Simulation summary

Crystal; Case; Theory; Remark; Result
the gas-phase dissociative electron attachment e⁻ + GaCl2(Me-amd) → GaCl2 + Me-amd⁻; Me-amd: N,N'-dimethylacetamidinato; B2GP-PLYP-D3(BJ)//ωB97X-D3(BJ); not checked against measurements; reaction threshold energy from thermochemistry at 0 K 2.57 eV
Si(110), H-capped at every top Si atom, with Br in place of 4.8 H per nm²; removal of one surface atom as SiBr(g), surface unit cell of 1.25 nm²; rev-vdW-DF2//r2SCAN+rVV10; "not checked against measurements; an upper bound"; removal energy of the most easily removed site found, with surface species providing any ligands 4.94 eV